Calculated properties

ordered Ga0.375Al0.625P (R3m); TPSSh; calculated max. energy gap near EF: 2.143 eV; calculated HOMO-LUMO gap: 2.143 eV
CrMnFeGa (F-43m); HSE12s; near-Fermi-level density of states (DOS, window half-width ≈ 0.4 eV): 0.055 states/eV per atom
NbMo3S2Se6 (Cm), neutral S-on-Se antisite (site 2 of 6), 24-atom cell; r²SCAN+D3(BJ); average displacement of first-nearest-neighbor atoms away from the defect site: -0.035 Å; largest atomic shift in the host crystal: 0.037 Å
Y4SiAs2Se (I-4m2); MACE-MPA-0 (machine-learned potential); second-order elastic constant C44: 35.68 GPa; Poisson's ratio νH in the Hill approximation: 0.231; polycrystalline longitudinal elastic wave velocity vl: 5.117 km s⁻¹; vt (polycrystal): 3.028 km s⁻¹; Debye temperature from elastic wave velocities: 341.9 K
CaCu3Sn4O12 (Im-3), neutral Sn vacancy, 40-atom cell; PBEsol+DMFT; largest long-lived d-shell local moment in the paramagnetic state: 0.415 μB; largest instantaneous d-shell magnetic moment: 0.858 μB
hexagonal PuGa3, aluminum incorporated on the gallium sublattice, 1 in 18; DFT-PBEsol (remark: not the ground state); substitution energy E_sub: 0.16 eV
TiNbSb (titanium niobium antimonide) (I4mm); DFT-PBEsol; calculated E_gap: 0.00 eV
HfTiNbN3 (hafnium titanium niobium nitride) (P3m1), (11-20) slab, 9.3 Å film; MACE-MPA-0 (machine-learned potential); specific surface energy: 2.16 J/m²
Mn2AuC (manganese gold carbide) (P63/mmc), neutral nitrogen interstitial, 32-atom cell, from the pure elements; DFT-r2SCAN; formation energy: 2.30 eV
ordered Cd0.75Hg0.25Se (Pmc21), (110) slab, 11.3 Å film; DFT-HSE06; electron affinity: 4.31 eV
Ti4Zr2C5 (titanium zirconium carbide) (R-3m); DFT-PBEsol; near-Fermi-level density of states (DOS, window half-width ≈ 0.4 eV): 0.468 states/eV per atom
Pb3CdSnTe5 (lead cadmium tin telluride) (Cm), silver incorporated on the lead sublattice (site 2 of 3), 1 in 9; DFT-HSE06 (remark: doubtful: it includes the strain energy of another functional's geometry); substitution energy E_sub: 1.22 eV
β-HgS (F-43m); DFT-r2SCAN; a: 5.930 Å [measured: a = 5.852 Å (sphalerite, 298 K)]
Y2Pt6Si (C2/m), (001) surface, 11.7 Å film; DFT-r2SCAN; near-Fermi-level density of states (DOS, window half-width ≈ 0.2 eV): 0.387 states/eV per atom
FrCrSe2, (11-20) film, about 8 Å thick (on the ordered crystal's own axes); DFT-HSE06; net magnetic moment μ: 0.75 Bohr magnetons per atom
Rb2NiH4 (rubidium nickel hydride) (I4/mmm), (100) slab, 5.9 Å film; DFT-HSE06; calculated minimum vertical band gap: 3.171 eV
BaYIn2 (P4/mmm), neutral In vacancy, 32-atom cell, from the pure elements; DFT-HSE06 (remark: doubtful: it includes the strain energy of another functional's geometry); formation energy: 1.32 eV
MnNi5Zn6 intermetallic (Immm), (001) slab, 5.6 Å film; HISS; calculated E_gap: 0.00 eV
Pd5Ag intermetallic (P4/mmm), (101) slab, 10.7 Å film; r²SCAN+SOC; near-Fermi-level density of states (DOS, window half-width ≈ 0.2 eV): 1.530 states/eV per atom
ordered Cd0.4Zn0.6Se0.4Te0.6 (Cm), (010) slab, 6.4 Å film; DFT-r2SCAN; ionization energy: 5.63 eV
SrFe2NAs (Cmcm), (100) slab, 5.8 Å film; HSE12s; largest atomic spin magnetic moment: 3.137 μB
MgYNiCu intermetallic (F-43m); HISS+SOC; calculated E_gap: 0.00 eV
AgPd4Sn intermetallic (R3); DFT-PBEsol; near-Fermi-level density of states (DOS, window half-width ≈ 0.4 eV): 0.573 states/eV per atom; shear modulus (VRH average): 49.09 GPa; Young's modulus (Voigt–Reuss–Hill average): 134.4 GPa; maximum zone-centre phonon frequency ω_max of the modelled cell: 207.4 cm^-1; enthalpy of mixing ΔH_mix from the R32 end members Pd5Sn and Ag5Sn: -1.042 meV per atom; Poisson's ratio νH in the Hill approximation: 0.369
InAl5As6 (P-4m2), S substituting for As (site 2 of 3), 1 in 12; DFT-r2SCAN; a: 4.064 Å; cell parameter along the c axis: 17.04 Å; average distance from the dopant site to its 4 nearest neighbors: 2.437 Å; per-atom volume change ΔV/V0: -1.092 %
Cs2BaZnCdS4 (Cm); DFT-PBEsol; enthalpy of mixing ΔH_mix from the C2/m end members Cs2BaZn2S4 and Cs2BaCd2S4: 8.756 meV per atom
Cs2TcBr4I2 (I4/mmm), (100) slab, 15.5 Å film; DFT-HSE06; E_vac − EF: 5.77 eV
bismuth oxytelluride (Bi2O2Te) (I4/mmm); SCAN; near-Fermi-level density of states (DOS, window half-width ≈ 0.4 eV): 0.062 states/eV per atom
Nb2MoAlC2 (niobium molybdenum aluminum carbide) (P3m1), neutral antisite molybdenum on the aluminum sublattice (next to 6 Al, 3 Mo and 3 Nb), 48-atom cell, from the pure elements; DFT-PBEsol (remark: doubtful); formation energy: 1.57 eV
CaRh2GeP (I4mm); SevenNet-0 (machine-learned potential); shear modulus (VRH average): 25.29 GPa; Young's modulus (Voigt–Reuss–Hill average): 70.29 GPa; second-order elastic constant C11: 162.5 GPa; second-order elastic constant C12: 95.68 GPa; second-order elastic constant C13: 83.67 GPa; second-order elastic constant C33: 121.8 GPa
Bi2MnNiO6 (P21/c), Sn substituting for Bi, 1 in 8; DFT-HSE06; calculated max. energy gap near EF: 2.008 eV; calculated HOMO-LUMO gap: 2.008 eV; net spin magnetisation per cell: 21 μB; largest atomic spin magnetic moment: 3.494 μB
KCaSbI6 (P312); DFT-PBEsol; E_form: -1.21 eV/atom
YBiO3 (yttrium bismuth oxide) (R-3); MS0; E_form: -2.47 eV/atom